DFT results

revPBE+D3(BJ) gives orthorhombic InGa₃P₃As [#38] (remark: doubtful: it includes the strain energy of another functional's geometry) an excess enthalpy over a mechanical mixture of Amm2 In₄P₃As and Amm2 Ga₄P₃As of 33.12 meV/atom.